[EAM (force field)] CoFe3 in P4/nmm (remark: without LO-TO splitting): ω_max(Γ) = 283 1/cm
[PBEsol+DMFT] Co5B2Si in Fmmm, neutral B-on-Si antisite, 32-atom cell: largest lasting magnetic moment of any d shell in the paramagnetic regime = 0.420 Bohr magnetons, instantaneous d-shell moment (maximum over sites) = 1.472 Bohr magnetons
[r2SCAN] W2C in P-31m, substitutional Cd impurity at the W site, 1 in 18: length of lattice vector a = 5.239 angstrom, lattice constant c = 4.787 angstrom, average bond length at the dopant site (3 nearest neighbors) = 2.303 angstrom, volume change per atom = 1.411 %
[r2SCAN] delta-Al3Pd2, substitutional vanadium impurity at the Pd site, 1 in 18: ΔE_sub = 2.64 eV
[N12] (100)-oriented CoRuSc4 surface in I422, 6.3 Å film: WF = 2.49 eV
[SevenNet-l3i5 (machine-learned potential)] Co2AlSi2 in P-3m1: V/N = 12.4 A^3/atom
[PBEsol] Co2La2GeSi in P4mm: net spin moment = 0.10 μB per atom
[r²SCAN+rVV10] TaNi2Ga in Fm-3m: E_f = -0.38 eV per atom
[HSEsol+SOC] TaInOBr4 in C2, sheet, 2 layers: calculated smallest direct gap = 1.881 eV, hole effective mass m_h* harmonically averaged over directions = 0.427 m_e
[optB86b-vdW] (11-20)-oriented IrCuS2 surface in R-3m, 10.7 Å film: VBM depth below vacuum = 5.34 eV
[r2SCAN] V4NbZr in F-43m, substitutional Ti impurity at the Zr site, 1 in 4: length of lattice vector a = 7.198 angstrom, average bond length at the dopant site (16 nearest neighbors) = 2.963 angstrom, volume change per atom = -1.297 %
[r2SCAN] Y2TeSe in R3m, neutral Y vacancy (site 2 of 2), 28-atom cell: average outward displacement of the defect's nearest neighbors = 0.005 angstrom, maximum atomic displacement in the host lattice = 0.063 angstrom
[PBEsol] hexagonal YSi2, substitutional Ru impurity at the Si site, 1 in 16: electronic DOS in a window of about ±0.4 eV centered on the Fermi energy = 0.410 states/eV per atom
[r2SCAN] PtPdSi2 in Pmc21, (010) surface, 6.0 Å film: calculated bandgap energy = 0.00 eV
[PBEsol] MoCo6Al in P-6m2, Ni substituting for Co (site 2 of 2), 1 in 18: electronic DOS in a window of about ±0.4 eV centered on the Fermi energy = 1.212 states/eV per atom, spin polarization around the Fermi energy = -32.98 %, total spin magnetic moment of the cell = 13.5 Bohr magnetons, largest atomic spin magnetic moment = 0.995 Bohr magnetons
[LDA] (010)-oriented Sn2Ni3Cu2 surface in Cm, 5.8 Å film: calculated bandgap energy = 0.00 eV
[r2SCAN] SrNi3Ge2 in P63/mmc, (10-10) surface, 6.9 Å film: electronic DOS in a window of about ±0.2 eV centered on the Fermi energy = 0.734 states/eV per atom
[r2SCAN] (010)-oriented TeSO4 surface in Ima2, 12.3 Å film: VBM depth below vacuum = 7.44 eV
[TASK] Ba2OHI, (100) film, about 12 Å thick (on the ordered crystal's own axes): VBM depth below vacuum = 4.53 eV
[r2SCAN] α-RbN3, substitutional Ca impurity at the Rb site, 1 in 8: length of lattice vector a = 6.183 angstrom, lattice constant c = 7.538 angstrom, average bond length at the dopant site (8 nearest neighbors) = 2.625 angstrom, volume change per atom = -2.961 %
[r2SCAN] Al4PtSi in R-3m: length of lattice vector a = 4.226 angstrom, lattice constant c = 20.37 angstrom, density = 5.235 g/cc, ⟨d_NN⟩ = 2.517 angstrom, shortest interatomic distance d_min = 2.467 angstrom
[N12-SX] CuInS2 in R3m, (11-20) surface, 9.7 Å film: EA = 4.09 eV [expt.: CuInS2 (chalcopyrite, I-42d): electron affinity 4.04 eV]
[r2SCAN] InNiF6 in R-3, (10-10) surface, 4.4 Å film: largest atomic spin magnetic moment = 2.093 Bohr magnetons
[PBEsol] (110)-oriented Ni2PdPt2Fe5 surface in Pmmm, 8.5 Å film: ⟨d_NN⟩ = 2.504 angstrom, slab thickness between the outermost nuclei = 6.554 angstrom, shortest interatomic distance d_min = 2.421 angstrom
[r2SCAN] (001)-oriented K2TeBr4I2 surface in C2/m, 12.9 Å film: VBM depth below vacuum = 6.17 eV
[r2SCAN] Al8Mo2Nb in C2/m: E_f = -0.38 eV per atom
[r2SCAN] Zn6Au3La2 in P31m, neutral Au-on-Zn antisite (8-fold site), 33-atom cell: electronic DOS in a window of about ±0.4 eV centered on the Fermi energy = 0.545 states/eV per atom
[PBEsol] (110)-oriented InCu2Gd surface in Fm-3m, 9.3 Å film: WF = 3.50 eV
[r²SCAN+SOC] Ag3Pt in Pm-3m, substitutional Cu impurity at the Ag site, 1 in 24 (remark: doubtful: it includes the strain energy of another functional's geometry): ΔE_sub = 0.15 eV
[rMS-RPBEl] Cu4RhTa in F-43m: V/N = 12.6 A^3/atom
[BLYP] SrFeO6I in P312, (11-20) surface, 7.8 Å film (remark: not the ground state): EA = 5.29 eV
[HSE06] ZrHf3O8 in P-42m: E_f = -3.57 eV per atom